Within HSE06, Au on Si's site next to interstitial H in diamond cubic Si (space group Fd-3m) is found to have a binding energy for p-type limit, E_F = E_v (positive = bound) of 0.60 eV, a binding energy for E_F = E_v + E_g/2 (positive = bound) of 1.16 eV, a binding energy for n-type limit, E_F = E_c (positive = bound) of 1.23 eV and a binding energy for neutral defects (positive = bound) of 1.54 eV.
The (S_O–Ti_Hf) defect complex in monoclinic hafnium oxide (space group P2₁/c, No. 14) was studied in PBE0 (remark: S_O–Ti_Hf(+6) may not be converged; the host may rearrange around S_O–Ti_Hf(+6); the host may rearrange around S_O(+6); S_O(+6) may not be converged), where its binding energy for S_O⁶⁺ + Ti_Hf⁰ ⇌ (S_O–Ti_Hf)⁶⁺ (positive = bound) equals 1.15 eV.
Within HSE06, the (C_N–Li_Ga) defect complex in wurtzite gallium nitride (space group P6₃mc, No. 186) (remark: C_N–Li_Ga(+5) can rearrange into a lower defect; C_N–Li_Ga(+5) may not be converged; C_N–Li_Ga can rearrange into a lower defect; the host may rearrange around C_N(+3)) is found to have a binding energy for C_N³⁺ + Li_Ga¹⁺ + h⁺ ⇌ (C_N–Li_Ga)⁵⁺ (positive = bound) of 5.96 eV.
Within HSE06, the (Si_Zn–V_O) defect complex in wurtzite zinc oxide (space group P6₃mc, No. 186) is found to have a binding energy for n-type limit, E_F = E_c (positive = bound) of -1.16 eV and a binding energy for neutral defects (positive = bound) of -1.16 eV.
Within HSE06, the (C_Si–Ga_Si) defect complex in quartz (silica) (space group P3₂21, No. 154) (remark: some electrons of C_Si(-2) may be the host's own; the host may rearrange around C_Si(-2)) is found to have a binding energy for n-type limit, E_F = E_c (positive = bound) of 0.18 eV.
Within HSE06, the (C_Al–Ca_Al) defect complex in corundum (alumina) (remark: the host may rearrange around C_Al(-2)) is found to have a binding energy for C_Al²⁻ + Ca_Al¹⁻ ⇌ (C_Al–Ca_Al)³⁻ (positive = bound) of 0.14 eV.
The (Al_Zn–Fᵢ) defect complex in IGZO (InGaZnO₄) (space group P2/m, No. 10) (atomically ordered alloy) was studied in r²SCAN (remark: the host may rearrange around Al_Zn–F_i(+1); F_i can rearrange into a lower defect), where its binding energy for Al_Zn¹⁺ + Fᵢ⁰ ⇌ (Al_Zn–Fᵢ)¹⁺ (positive = bound) equals 0.38 eV.
Within HSE06, the (Cl_O–Oᵢ) defect complex in monoclinic zirconia is found to have a binding energy for E_F = E_v + E_g/2 (positive = bound) of 0.98 eV and a binding energy for n-type limit, E_F = E_c (positive = bound) of 0.63 eV.